Computed values

Ag1 Br3 K1 in R3c by LAK -> density of electronic states g(E) within roughly 0.2 eV on either side of the Fermi level 0.319 states/eV per atom
C1 Ge6 Sn1 in P3m1, +3% [0001] uniaxial strain, lateral dimensions fixed by PBEsol -> density of electronic states g(E) within roughly 0.2 eV on either side of the Fermi level 0.077 states/eV per atom, strain energy 9.952 meV/atom, uniaxial tensile stress (negative in compression) 4.886 GPa
Si3C in R3m, -1.5% uniaxial strain along [1-100] by PBE -> density of electronic states g(E) within roughly 0.2 eV on either side of the Fermi level 0.197 states/eV per atom, Fermi-surface average of vF 6.858 10⁵ m/s, strain energy 1.403 meV/atom, uniaxial tensile stress (negative in compression) -1.591 GPa
Ni3Fe in R-3m, at 9 GPa by WC -> density of electronic states g(E) within roughly 0.2 eV on either side of the Fermi level 1.145 states/eV per atom, Fermi-surface average of vF 2.823 10⁵ m/s, spin polarisation in the vicinity of the Fermi level -63.43 %, largest atomic spin magnetic moment 2.380 Bohr magnetons [experiment: Ni3Fe (Cu3Au type, Pm-3m) at ambient pressure: ordered moment = 2.99 μB (for Fe, ordered state)]
C2 Cr1 Ti1 in R-3m, (11-20) plane strained biaxially by -0.75% by AM05 -> density of electronic states g(E) within roughly 0.2 eV on either side of the Fermi level 0.470 states/eV per atom, Fermi-surface average of vF 2.953 10⁵ m/s
Heusler Co2MnGa in Fm-3m by PBE -> density of electronic states g(E) within roughly 0.2 eV on either side of the Fermi level 0.588 states/eV per atom, Fermi-surface average of vF 1.923 10⁵ m/s, spin polarisation in the vicinity of the Fermi level 67.91 %, largest atomic spin magnetic moment 2.743 Bohr magnetons [experiment: ordered moment = 3 μB (L21, for Mn)]
La3 Mg1 in Pm-3m by r2SCAN+D3(BJ) (remark: doubtful) -> density of electronic states g(E) within roughly 0.2 eV on either side of the Fermi level 1.131 states/eV per atom
Cu2 Mn3 O5 in R-3m by PBE -> density of electronic states g(E) within roughly 0.2 eV on either side of the Fermi level 0.412 states/eV per atom, spin polarisation in the vicinity of the Fermi level 98.79 %, largest atomic spin magnetic moment 3.781 Bohr magnetons
B6 La1 in Pm-3m, under uniaxial strain of +0.75% in the [001] direction by PBEsol+D3(BJ) -> density of electronic states g(E) within roughly 0.2 eV on either side of the Fermi level 0.125 states/eV per atom, strain energy 0.834 meV/atom, uniaxial tensile stress (negative in compression) 3.720 GPa
Mo2 Ta2 W1 in I4mm, (001) plane strained biaxially by +1.5% by PBEsol -> density of electronic states g(E) within roughly 0.2 eV on either side of the Fermi level 0.519 states/eV per atom, strain energy 9.994 meV/atom, average in-plane stress (tensile positive) 6.968 GPa
Ca3 Cd1 in Fm-3m by PBE -> density of electronic states g(E) within roughly 0.2 eV on either side of the Fermi level 0.976 states/eV per atom, Fermi-surface average of vF 2.888 10⁵ m/s
ZrPd in Pm-3m, on the lattice of TiPd by r2SCAN -> density of electronic states g(E) within roughly 0.2 eV on either side of the Fermi level 0.977 states/eV per atom, Fermi-surface average of vF 5.918 10⁵ m/s
Ge2 Nb1 Si2 Ti1 in F222, +2% [010] uniaxial strain, lateral dimensions fixed by PBE -> density of electronic states g(E) within roughly 0.2 eV on either side of the Fermi level 0.314 states/eV per atom, strain energy 4.958 meV/atom, uniaxial tensile stress (negative in compression) 4.826 GPa
Nb1 O4 Zr1 in P-4m2, (001) plane strained biaxially by -2.4% by PBE -> density of electronic states g(E) within roughly 0.2 eV on either side of the Fermi level 0.664 states/eV per atom, strain energy 22.43 meV/atom, average in-plane stress (tensile positive) -13.71 GPa
Al1 O3 Ti1 in P3m1 by PBE (remark: doubtful) -> density of electronic states g(E) within roughly 0.2 eV on either side of the Fermi level 0.225 states/eV per atom, spin polarisation in the vicinity of the Fermi level 94.43 %
Cd1 Ge2 Sn1 Te5 in P3m1 by rSCAN -> density of electronic states g(E) within roughly 0.2 eV on either side of the Fermi level 0.540 states/eV per atom